Simulation summary

Q: What does HSE06 give for AgMgZn4 (space group P-6) (remark: doubtful: the cell and its end members may not have kept one structure)?
A: The energy relative to the composition-weighted average of AgZn5 and AgMg5 in their P-62m forms is -24.41 meV atom⁻¹.